| Crystal | Space group | System | Method | Remark | Result | lab value |
|---|---|---|---|---|---|---|
| Mg23RuW8O48 | P1 | - | r²SCANh | - | computed E_gap 1.82 eV | - |
| Hf7TiO16 | P-1 | - | r²SCAN | - | net magnetic moment μ 0.00 μ_B/atom | - |
| CsY3F10 | Fm-3m | - | HSE | - | computed E_gap 9.52 eV | - |
| BiMg3Al5Te9 | P1 | - | r²SCAN+rVV10 | - | formation energy -0.64 eV atom⁻¹ | - |
| Ca8As2S5 | I4/mmm | - | HSE | - | computed E_gap 0.00 eV | - |
| BaBiO2(NO3) | Cm | - | r²SCAN | - | formation energy -1.49 eV atom⁻¹ | - |
| Ba4Ti11O26 | P1 | - | G0W0 from r²SCAN | - | computed QP gap at the G0W0 level 4.50 eV | - |
| CuCrO4 | P-1 | - | r²SCAN+U+rVV10 | - | formation energy -1.30 eV atom⁻¹ | - |
| Ti4WGe5Sb5(1 1 5) slab | Fmmm | - | r²SCAN | - | surface formation energy 0.88 J/m2 | - |
| Eu3GaO | Imma | - | r²SCAN | - | crystal density 7.43 g/cc; energy above the convex hull of competing phases -15 meV/atom; cohesive energy (E_coh) 3.92 eV atom⁻¹; D(E_F) 1.26 per eV per atom | - |
| LiCo6Ni4 | P-3m1 | - | r²SCAN | - | computed E_gap 0.00 eV | - |
| MgAl2O4(0 0 1) slab | Imma | - | r²SCAN | may be polar | surface formation energy 2.38 J/m2 | MgAl2O4 (spinel, Fd-3m): mean surface energy = 1.8 J/m² (surface enthalpy, derived indirectly, oxide melt solution calorimetry) |
| Tl2RuO6 | P42/mnm | - | r²SCAN | - | crystal density 8.44 g/cc; energy above the convex hull of competing phases 123 meV/atom; cohesive energy (E_coh) 3.80 eV atom⁻¹; D(E_F) 0.23 per eV per atom | - |
| Sc2CuAl3 | R-3m | (02-21) surface | r²SCAN | - | surface formation energy 1.52 J/m2 | - |
| CaIrO3 | Pnma | - | r²SCAN | - | crystal density 8.07 g/cc; energy above the convex hull of competing phases 72 meV/atom; cohesive energy (E_coh) 5.37 eV atom⁻¹ | - |
| Ca4SnSe2S3 | P4/nmm | - | r²SCAN | - | ε_∞ (r2SCAN) 11.06 | - |
| BeGa2GeN4 | Pmn21 | - | r²SCAN | - | elastic shear modulus 131 GPa; modulus of elasticity in tension 322 GPa | - |
| Ag3AsSe4 | Pmn21 | - | r²SCAN | - | formation energy -0.11 eV atom⁻¹ | - |
| Mg2GeSiN4 | Pmn21 | - | r²SCAN | - | bulk elastic modulus 174 GPa | - |
| CsSc7Ir4Pt4Al3Te2 | Pmmm | - | r²SCAN | - | crystal density 9.03 g/cc; energy above the convex hull of competing phases 61 meV/atom; cohesive energy (E_coh) 5.73 eV atom⁻¹; D(E_F) 0.24 per eV per atom | - |
| LiVMoO6 | P21/m | - | r²SCAN+rVV10 | - | crystal density 4.02 g/cc; energy above the convex hull of competing phases 6 meV/atom; cohesive energy (E_coh) 5.64 eV atom⁻¹ | - |
| BaPbBiSbO6 | P21 | - | r²SCAN | - | formation energy -1.81 eV atom⁻¹ | - |
| Sr3Au4Al4 | I-43m | - | r²SCAN | - | volume per atom 23.4 Å³ per atom | - |
| LiAg2SbS4(1 0 1) slab | I-4 | - | r²SCAN+rVV10 | may be polar | surface formation energy 0.58 J/m2 | - |
| HfCuAu(0 0 1) slab | P4/nmm | - | r²SCAN | - | surface formation energy 1.61 J/m2 | - |
| α-Y2Si2O7 | - | - | PBE0 | - | computed smallest direct gap 7.45 eV; computed energy gap including spin-orbit interaction 7.31 eV; crystal density 4.37 g/cc; energy above the convex hull of competing phases 21 meV/atom | density = 4.18 g/cm³ (α, theoretical (X-ray) density) |
| Sc3MgN | Pm-3m | - | r²SCAN+rVV10 | - | formation energy -0.93 eV atom⁻¹ | - |
| Sn2GeO6 | Pbcn | - | HSE | - | computed E_gap 3.34 eV | - |
| Mg2V2O7 | C2/m | - | r²SCAN | - | crystal density 3.29 g/cc; energy above the convex hull of competing phases 14 meV/atom; cohesive energy (E_coh) 5.74 eV atom⁻¹ | Mg2V2O7 (triclinic, P-1): density = 3.26 g/cm³ (calculated from unit cell, X-ray) |
| TiW2O6 | P42/mnm | - | r²SCAN | - | elastic shear modulus 125 GPa; modulus of elasticity in tension 326 GPa | - |
| MgAs2O6(1 1 0) slab | Pbcn | - | r²SCAN | - | surface formation energy 0.55 J/m2 | - |
| SiSF2 | Amm2 | - | r²SCAN | - | formation energy -2.36 eV atom⁻¹ | - |